Calculated properties

## amorphous Si80La20 oxide
r2SCAN results
remark: a learned potential made the glass
static relative permittivity ε_r: 6.84

## amorphous Si45Ta45Ti10 oxynitride with 34% N
r2SCAN results
remark: a learned potential made the glass
formation energy per atom (ΔE_f): -2.222 eV/atom

## a-ZnO–WO3–In2O3–GeO2 (69.4 mol% ZnO, 20.7 mol% WO3, 3.6 mol% In2O3, 6.2 mol% GeO2)
r2SCAN with HSE06's shift results
remark: a learned potential made the glass
calculated Tauc gap: 3.43 eV
n (λ = 633 nm): 1.986

## amorphous Ge35Sb9Se31Te25
r2SCAN+rVV10 results
remark: a learned potential made the glass
volumetric mass density: 5.176 g cm⁻³
tensile modulus: 25.7 GPa
mean number of nearest neighbours: 2.82
mean nearest-neighbour bond distance: 2.603 angstrom
formation energy per atom (E_form): -0.0660 eV/atom

## a-La2O3–TiO2–ZrO2–HfO2 (15.6 mol% La2O3, 28.9 mol% TiO2, 28.9 mol% ZrO2, 26.6 mol% HfO2)
r2SCAN results
remark: a learned potential made the glass
static relative permittivity ε_r: 23.1

## a-B20C12H50N18 (ρ = 2.376 g/cm³)
r2SCAN results
remark: a learned potential made the glass
static relative permittivity ε_r: 6.06

## a-Bi2O3–Ga2O3–PbO (61.8 mol% Bi2O3, 20 mol% Ga2O3, 18.2 mol% PbO)
r2SCAN with HSE06's shift results
remark: a learned potential made the glass
calculated Tauc gap: 3.05 eV
n (λ = 633 nm): 2.308

## a-Si0.66Al0.34O0.92N0.61
r2SCAN+rVV10 results
remark: a learned potential made the glass
volumetric mass density: 2.855 g cm⁻³
tensile modulus: 155 GPa
average coordination number of the cations: 4.07
mean nearest-neighbour bond distance: 1.735 angstrom
formation energy per atom (E_form): -2.18 eV/atom

## a-Ta2O5–Nb2O5–La2O3 (57 mol% Ta2O5, 34 mol% Nb2O5, 9 mol% La2O3)
r2SCAN results
remark: a learned potential made the glass
static relative permittivity ε_r: 21.2

## a-Al2O3–PbO (56.2 mol% Al2O3, 43.8 mol% PbO)
r2SCAN+rVV10 results
remark: a learned potential made the glass
volumetric mass density: 4.918 g cm⁻³
tensile modulus: 77.0 GPa
average coordination number of the cations: 4.43
mean nearest-neighbour bond distance: 2.012 angstrom
formation energy per atom (E_form): -2.75 eV/atom

## a-La2O3–ZrO2–Nb2O5 (39.7 mol% La2O3, 52.9 mol% ZrO2, 7.4 mol% Nb2O5)
r2SCAN with HSE06's shift results
remark: a learned potential made the glass
calculated Tauc gap: 4.79 eV
n (λ = 633 nm): 2.118

## a-SiO2–Al2O3–B2O3 (68.4 mol% SiO2, 20.4 mol% Al2O3, 11.2 mol% B2O3)
r2SCAN results
remark: a learned potential made the glass
static relative permittivity ε_r: 4.68

## amorphous Ta74Si26 oxide
r2SCAN results
remark: a learned potential made the glass
static relative permittivity ε_r: 11.8

## Cu45Zr19Ir18B18 amorphous alloy (at.%)
r2SCAN results
remark: a learned potential made the glass
volumetric mass density: 10.20 g cm⁻³
mean number of nearest neighbours: 11.5
mean nearest-neighbour bond distance: 2.635 angstrom
formation energy per atom (E_form): -0.231 eV/atom

## a-Ge50S30Ga20
r2SCAN with HSE06's shift results
remark: a learned potential made the glass
n (λ = 1550 nm): 3.978

## a-SiO2–B2O3–Li2O (66.7 mol% SiO2, 26.7 mol% B2O3, 6.7 mol% Li2O)
r2SCAN+rVV10 results
remark: a learned potential made the glass
volumetric mass density: 2.121 g cm⁻³
tensile modulus: 49.6 GPa
average coordination number of the cations: 3.61
mean nearest-neighbour bond distance: 1.578 angstrom
formation energy per atom (E_form): -2.76 eV/atom

## a-Si0.78Sr0.12Al0.1O0.38N0.97
r2SCAN with HSE06's shift results
remark: a learned potential made the glass
calculated Tauc gap: 4.60 eV
n (λ = 633 nm): 1.884

## amorphous Si37As6Te57
r2SCAN with HSE06's shift results
remark: a learned potential made the glass; this method failed a lab check: Tauc gap, between like materials
calculated Tauc gap: 1.13 eV

## a-ZnO–GeO2 (72 mol% ZnO, 28 mol% GeO2)
r2SCAN with HSE06's shift results
remark: a learned potential made the glass
n (λ = 633 nm): 1.919

## a-ZnO–GeO2–WO3 (60 mol% ZnO, 26 mol% GeO2, 14 mol% WO3)
r2SCAN results
remark: a learned potential made the glass
static relative permittivity ε_r: 11.7

## a-Si0.8La0.2O1.48N0.28
r2SCAN results
remark: a learned potential made the glass
formation energy per atom (ΔE_f): -2.733 eV/atom

## a-Ge44Sb26S30 (at.%)
r2SCAN with HSE06's shift results
remark: a learned potential made the glass
n (λ = 1550 nm): 4.274

## amorphous Si63Al22B10Y5 oxynitride with 22% N
r2SCAN results
remark: a learned potential made the glass
static relative permittivity ε_r: 6.10

## amorphous Cu55La31Al14
r2SCAN results
remark: a learned potential made the glass
volumetric mass density: 6.655 g cm⁻³
mean number of nearest neighbours: 11.3
mean nearest-neighbour bond distance: 3.008 angstrom
formation energy per atom (E_form): -0.171 eV/atom